| formula | symmetry | case | method | remark | result | experiment |
|---|---|---|---|---|---|---|
| cubic MnFe2Ga | Fm-3m | - | WC | not the ground state | DOS within ~0.2 eV of E_F 0.406 states/eV per atom; average v_F 1.678 10⁵ m/s; spin polarisation in the vicinity of the Fermi level 73.90 %; maximum local spin moment 2.238 μ_B | - |
| rhombohedral Sc2IrNi3 | R-3m | - | DFT-PBEsol | - | DOS within ~0.2 eV of E_F 0.949 states/eV per atom; Hill shear modulus 73.54 GPa; VRH-averaged elastic modulus E 194.2 GPa; C11 279.7 GPa; C12 133.4 GPa; C13 121.9 GPa | - |
| orthorhombic WMoIrCo | Pmmm | - | SevenNet-l3i5 (machine-learned potential) | - | lowest optical phonon frequency at Γ (imaginary shown as negative) 38.44 cm^-1 | - |
| orthorhombic GaAl2B2N5 | Imm2 | - | PET-OMAD-S (machine-learned potential) | - | atomic volume 8.6 Å³ per atom | - |
| tetragonal Ba3Sc2Cu2O5Te2 | I4/mmm | - | DFT-PBEsol | without LO-TO splitting | top zone-centre optical mode 720 cm^-1 | - |
| orthorhombic GaAlNP | P2221 | - | DFT-PBEsol | - | atomic volume 15.1 Å³ per atom | - |
| MgRuIrGa | F-43m | on the lattice of MgRuIrSn | DFT-r2SCAN | - | DOS within ~0.2 eV of E_F 0.933 states/eV per atom; average v_F 4.687 10⁵ m/s; intraband plasma frequency ω_p (isotropic average) 6.478 eV; mean ρ_0 × λ over crystal directions 6.565 10⁻¹⁶ Ω m² | - |
| KLiS | P63/mmc | - | DFT-HSE06 | - | calculated minimum direct energy gap 3.788 eV | - |
| trigonal BaLaGa2Ge2 | P-3m1 | - | DFT-r2SCAN | - | atomic volume 25.7 Å³ per atom | - |
| trigonal AgPd | P3m1 | - | DFT-PBEsol | - | 300 K lattice-scattering resistivity in the basal plane 5.228 μΩ·cm; phonon-limited resistivity along the c axis at 300 K 6.362 μΩ·cm; e-ph coupling constant 0.164; average distance an electron travels between collisions at 300 K 20.70 nm | - |
| rhombohedral InGa2AlP4 | R3m | - | DFT-r2SCAN | - | enthalpy of formation -0.51 eV atom⁻¹ | - |
| orthorhombic HfV2Mn | Immm | - | DFT-PBEsol | - | atomic volume 14.1 Å³ per atom | - |
| ZrNiCuSi2 | I-4m2 | - | DFT-PBEsol | - | DOS within ~0.2 eV of E_F 0.280 states/eV per atom | - |
| Mg2GaSi | Amm2 | - | SevenNet-l3i5 (machine-learned potential) | - | bulk elastic modulus 58 GPa | - |
| brookite TiO2 | Pbca | +1.6% strain applied along the [001] axis | DFT-PBEsol | without LO-TO splitting | top zone-centre optical mode 832 cm^-1 | unstrained TiO2 (rutile, P42/mnm): highest zone-centre phonon = 24.78 THz (B2g mode, Raman scattering) |
| trigonal SrH2CdO2Cl2 | P3m1 | - | TPSS | - | enthalpy of formation -1.57 eV atom⁻¹ | - |
| MnPt | Pmma | - | PBEsol+SOC | not the ground state | total magnetic moment per atom 2.14 μB/atom | - |
| tetragonal In2NiCu | P4/mmm | - | rMS-RPBEl | - | atomic volume 15.9 Å³ per atom | - |
| orthorhombic BaRaSe2 | Pmmn | 2/2 superlattice | DFT-r2SCAN | - | hole effective mass m_h* harmonically averaged over directions 0.530 m_0 | - |
| rhombohedral Y2Sc2AlN5 | R3m | -1% strain applied along the [1-100] axis | DFT-HSE06 | - | a-axis lattice constant 3.219 Å; lattice constant c 39.48 Å; ρ 5.095 g/cm³; avg. NN distance r_NN 2.246 Å; shortest bond length from Sc to its first coordination sphere 2.242 Å; largest Sc–ligand distance in the first coordination shell 2.279 Å | - |
| rhombohedral LaPtCuGa | R3m | - | DFT-r2SCAN | - | ρ(300 K) 32.5 μΩ·cm | - |
| rhombohedral HfNbBN | R3m | - | DFT-PBEsol | - | mean ρ_0 × λ over crystal directions 10.41 10⁻¹⁶ Ω m²; ρλ perpendicular to the c-axis 10.77 10⁻¹⁶ Ω m²; ρ × λ parallel to the c axis 9.742 10⁻¹⁶ Ω m²; Poisson's ratio (Hill) 0.243; v_L (polycrystal) 6.702 km s⁻¹; transverse acoustic velocity v_T in polycrystalline form 3.903 km s⁻¹ | - |
| tetragonal Ga3P2Sb | I-4m2 | (001) biaxial strain, ε = +1.6% | DFT-r2SCAN | - | a-axis lattice constant 4.078 Å; lattice constant c 16.79 Å; ρ 4.672 g/cm³; avg. NN distance r_NN 2.446 Å; shortest bond length from Sb to its first coordination sphere 2.596 Å; largest Sb–ligand distance in the first coordination shell 2.596 Å | - |
| tetragonal WSb2 | I4/mcm | - | PBEsol+SOC | - | DOS within ~0.4 eV of E_F 0.644 states/eV per atom | - |
| Sc6Ga2N | Fm-3m | +1% biaxial strain in the (001) plane, other dimensions held | DFT-r2SCAN | - | DOS within ~0.2 eV of E_F 0.934 states/eV per atom; strain energy E_s 2.302 meV atom⁻¹; direction-averaged in-plane stress σ_ip (positive for tension) 1.871 GPa | - |
| orthorhombic YScInN3 | Imm2 | (001) biaxial strain, ε = -1.5% | DFT-PBEsol | - | strain energy E_s 7.118 meV atom⁻¹; direction-averaged in-plane stress σ_ip (positive for tension) -6.008 GPa | - |
| tetragonal Sr2Cu2CdO2S2 | I4/mmm | - | DFT-PBEsol | without LO-TO splitting | top zone-centre optical mode 640 cm^-1 | - |
| tetragonal Sr2Li2CoO2S2 | I4/mmm | -0.75% strain applied along the [001] axis | DFT-PBEsol | - | lowest optical phonon frequency at Γ (imaginary shown as negative) 101.1 cm^-1 | - |
| orthorhombic YMoN3 | Ama2 | - | DFT-PBEsol | doubtful | mean high-frequency relative permittivity 8.523; zero-frequency electronic refractive index (directional average) 2.920 | - |
| trigonal Sr2TeI2 | P-3m1 | (0001) biaxial strain, ε = -1% | MS1 | - | calculated minimum direct energy gap 3.700 eV | - |
| HfZrMoIr | F-43m | - | DFT (LDA) | - | DOS within ~0.2 eV of E_F 0.795 states/eV per atom; average v_F 4.003 10⁵ m/s | - |
| cubic AuNbF6 | Fm-3m | - | DFT-HSE06 | - | enthalpy of formation -2.55 eV atom⁻¹ | - |